With PBE, we obtain for TaMo (Cmmm) a DOS within ~0.2 eV of EF of 0.713 states/eV per atom and an average electron speed at the Fermi level of 6.593 10⁵ m/s.

With PBE, we obtain for CsCl-type cobalt aluminide (uniaxially strained by +2.25% along [001], zero transverse strain) a DOS within ~0.2 eV of EF of 0.428 states/eV per atom.

With PW91, we obtain for GeInSbSe4 (I-4m2, No. 119) a DOS within ~0.2 eV of EF of 0.230 states/eV per atom.

Calculations on Ni (Im-3m) (at 2.5 GPa) with WC yield a DOS within ~0.2 eV of EF of 1.779 states/eV per atom and an average electron speed at the Fermi level of 2.998 10⁵ m/s.

With optB88-vdW, we obtain for Hf2ZrNiSi4 (Pm) a DOS within ~0.2 eV of EF of 0.534 states/eV per atom.

With LDA, we obtain for a sheet of NbMoSe3Te a DOS within ~0.2 eV of EF of 0.603 states/eV per atom.

Calculations on BaCuAs (P63/mmc, No. 194) (pressurized to 1 GPa) with r2SCAN yield a DOS within ~0.2 eV of EF of 0.070 states/eV per atom.

Calculations on VTaGe2Si2 (C2, No. 5) with vdW-DF-cx yield a DOS within ~0.2 eV of EF of 0.495 states/eV per atom.

With PBEsol, we obtain for NaW2S4 (P2/m, No. 10) a DOS within ~0.2 eV of EF of 0.600 states/eV per atom.

With LDA, we obtain for PtPdCo2 (Pmmm, No. 47) a DOS within ~0.2 eV of EF of 1.280 states/eV per atom, an average electron speed at the Fermi level of 2.884 10⁵ m/s, a DOS spin polarization near EF of -70.58 % and a largest on-site spin moment of 1.882 μB.

With PBE, we obtain for CoIr (P-3m1, No. 164) a DOS within ~0.2 eV of EF of 1.037 states/eV per atom, a DOS spin polarization near EF of -11.61 % and a largest on-site spin moment of 1.688 μB.

With PBEsol, we obtain for a sheet of HfVSe4 (-1% uniaxial strain along a shortest lattice vector) a DOS within ~0.2 eV of EF of 0.447 states/eV per atom, a DOS spin polarization near EF of 69.10 %, a largest on-site spin moment of 1.116 μB, an E_strained − E_unstrained of 0.854 meV per atom and a 2D uniaxial stress σ (positive in tension) of -0.689 N/m.

With PBE, we obtain for PdNi3Ge4 (Pm, No. 6) a DOS within ~0.2 eV of EF of 0.344 states/eV per atom.

With RPBE, we obtain for Ag5Ge2 (R-3m) (-1% biaxial strain in the (10-10) plane) a DOS within ~0.2 eV of EF of 0.312 states/eV per atom.

Calculations on Ni3Cu3Sn2 (Pmm2, No. 25) (under uniaxial strain of +3.6% in the [001] direction) with r2SCAN yield a DOS within ~0.2 eV of EF of 0.549 states/eV per atom.

With PW91, we obtain for beta′-NbRu a DOS within ~0.2 eV of EF of 1.244 states/eV per atom and an average electron speed at the Fermi level of 4.442 10⁵ m/s.